How well do first-principles methods describe Ce2O3 (Ia-3)?

### Density
| source | value | notes |
|---|---|---|
| r2SCAN+U | 6.16 g/cm³ | calculated |
| measured | 6.2 g/cm³ | cubic, 298 K |